| Crystal | Symmetry | Case | Theory | Result |
|---|---|---|---|---|
| strontium selenide | I4/mmm, No. 139 | neutral H interstitial (Hᵢ), +3% biaxial strain in the (001) plane, 32-atom supercell | HSE06+D3(BJ) | calculated E_LUMO − E_HOMO 1.492 eV; net spin magnetic moment per cell 1 μB; largest on-site spin moment 0.239 μB |
| Al4P3Sb | R3m | S substituting for P (site 1 of 3), 1 in 12 | PBEsol | calculated E_LUMO − E_HOMO 0.000 eV |
| AlAs₂In₅Sb₄ | P3m1, No. 156 | Si replacing Sb (Si_Sb) (site 3 of 4), 1 out of 16 | PBE | calculated E_LUMO − E_HOMO 0.000 eV |
| In5PAs4 | Cm | neutral In vacancy (site 1 of 5), 30-atom cell | HSEsol | calculated E_LUMO − E_HOMO 0.000 eV |
| β-germanium nitride | - | C replacing N (C_N) (site 1 of 2), 1 out of 16 | HSE06@PBE | calculated E_LUMO − E_HOMO 2.041 eV; net spin magnetic moment per cell 1 μB; largest on-site spin moment 0.245 μB |
| ordered W₀.₅Mo₀.₅Si₂ | P2, No. 3 | Re replacing W (Re_W) (site 2 of 2), 1 out of 6 | PBE | calculated E_LUMO − E_HOMO 0.000 eV |
| rock-salt gallium nitride | - | neutral N vacancy (V_N), periodic cell with 32 atoms | PBE | calculated E_LUMO − E_HOMO 0.000 eV |
| Ag₂GaInSe₄ | C2, No. 5 | with +2.4% equibiaxial strain applied parallel to (110) | PBEsol | calculated E_LUMO − E_HOMO 0.093 eV |
| W2SeTe3 | P3m1 | neutral W interstitial, 24-atom cell | PBE | calculated E_LUMO − E_HOMO 0.000 eV |
| Al₂Ga₃NP₄ | R3m, No. 160 | S replacing P (S_P) (site 3 of 4), 6.25% S substitution | HSE03 | calculated E_LUMO − E_HOMO 0.000 eV |
| FeOCl-type titanium nitride bromide | - | neutral H interstitial (Hᵢ), periodic cell with 24 atoms | PBE+D3(BJ) | calculated E_LUMO − E_HOMO 0.000 eV |
| GaInSeTe | R3m, No. 160 | Si replacing Ga (Si_Ga), 25% Si substitution | LDA | calculated E_LUMO − E_HOMO 0.000 eV |